DFT results

Ni adatom on Ni/Si-terminated fluorite NiSi2(331), unreconstructed surface, lowest-energy termination by r²SCAN + transition-state theory with r²SCAN vibrations (remark: this method missed its lab check on pure metals' adatoms; which defect holds an off-stoichiometry is unsure; a lower path may exist; this ideal face wouldn't be stable in equilibrium) => log10 [δ_sD_s (cm³/s)] across [-110], 100 °C, stoichiometric compound -58.3, log10 [δ_sD_s (cm³/s)] across [-110], 300 °C, stoichiometric compound -40.4, log10 [δ_sD_s (cm³/s)] across [-110], 400 °C, stoichiometric compound -35.4